polycrystalline fcc Ag interconnect line with no liner, trench twice as deep as wide, 295 K, diffuse walls, grains as long as the conductor is wide
functional: r²SCAN + a Boltzmann-Landauer line model
remark: not checked against measurements; some of the line model's inputs missed their lab checks; the grain boundaries' resistance may not be converged; the grain boundaries' resistance may depend on the cell
resistivity added by grain-boundary scattering (10 nm wide trench): 1.76 μΩ cm
resistivity added by grain-boundary scattering (20 nm wide trench): 0.881 μΩ cm